Simulation summary

## am-InGaZnO4, Ga atom (bonded to 5 O; 3.64 Å from the defect) at an O vacancy holding one H (charge +1; as H on metal; the missing O was bonded to 1 In, 1 Ga and 1 Zn; nearest metals Ga at 1.8 Å, Zn at 2.1 Å, In at 2.4 Å, Zn at 3.0 Å and Ga at 3.5 Å)
DFT (r2SCAN) results
remark: not checked against measurements; a learned potential made the glass; includes a lasting rearrangement of the glass; without the cell's charged background, about 0.2 eV higher per unit of positive charge; with the core hole its sign may differ
initial-state ΔBE(Ga 1s) vs. the Ga mean in the defect-free film: 0.40 eV
initial-state ΔBE(Ga 1s) vs. the same atom without the defect: -0.07 eV